Computed values

Within PBEsol (partly with r2SCAN force constants) + T-matrix and Boltzmann transport, the point defect C_Se in zinc selenide (ZnSe) (charge -2, no free-carrier scattering, 1e20 defects/cm³, 300 K, relaxation-time approximation) (remark: the same calculation in r2SCAN missed its lab check on dopants that give free carriers; the defect's scattering is probably a little low) is found to have a phonon frequency (below which 50% of the heat is carried) of 1.1 THz and a phonon mean free path (below which 50% of the heat is carried) of 200 nm.
Within r2SCAN + T-matrix and Boltzmann transport, the point defect Ti_i in aluminum nitride (AlN) (charge +2, 2 unpaired electrons, no free-carrier scattering, 1e20 defects/cm³, 300 K, relaxation-time approximation) (remark: this method missed its lab check on dopants that give free carriers; the defect's scattering is probably a little low; leaves out scattering by the defect's spin or reorientation) is found to have a phonon frequency (below which 50% of the heat is carried) of 3.1 THz and a phonon mean free path (below which 50% of the heat is carried) of 710 nm.
The point defect Mg_C in cubic carbon (C) (space group Fd-3m, No. 227) (neutral, 2 unpaired electrons, 1e20 defects/cm³, 300 K, relaxation-time approximation) was studied in HSE06 (partly with r2SCAN force constants) + T-matrix and Boltzmann transport (remark: the same calculation in r2SCAN missed its lab check; leaves out scattering by the defect's spin or reorientation; rough, as its spin state depends on the k-points; rough, as a distortion around the defect is nearly unstable), where its phonon frequency (below which 50% of the heat is carried) equals 13 THz and its phonon mean free path (below which 50% of the heat is carried) equals 78 nm.
As on O's site in rutile SnO2 (space group P42/mnm) (charge +3, As relaxed off the site, like an interstitial beside a vacancy, no free-carrier scattering, 1e20 defects/cm³, 300 K, relaxation-time approximation) was studied in HSE06 (partly with r2SCAN force constants) + T-matrix and Boltzmann transport (remark: the same calculation in r2SCAN missed its lab check on dopants that give free carriers; the defect's scattering is probably a little low), where its phonon frequency (below which 50% of the heat is carried) equals 2.3 THz and its phonon mean free path (below which 50% of the heat is carried) equals 34 nm.
Within r2SCAN + T-matrix and Boltzmann transport, interstitial Fe in cubic BAs (space group F-43m) (charge +1, 3 unpaired electrons, no free-carrier scattering, 1e20 defects/cm³, 300 K, relaxation-time approximation) (remark: this method missed its lab check on dopants that give free carriers; leaves out scattering by the defect's spin or reorientation; rough, as its electronic state depends on the k-points) is found to have a phonon frequency (below which 50% of the heat is carried) of 2.3 THz and a phonon mean free path (below which 50% of the heat is carried) of 570 nm.